First-principles data

compound; case; method; remark; ⁷⁵As isotropic hyperfine coupling constant a_iso [MHz]; axial hyperfine interaction parameter b for ⁷⁵As (where A∥ = a + 2b) [MHz]
ZB gallium arsenide; interstitial H atom, charge 0, spin 1/2, about C3v symmetry, nucleus: As with 4 Ga at 2.43 to 2.45 Å, 4.58 Å from the atom with the most spin, mean of 3 alike; PBEsol on HSE06 geometries; "this charge is never the stable one; the isotropic part lacks core polarization; in a test radical the isotropic part was over 25% off the all-electron value"; 41.4; 6.67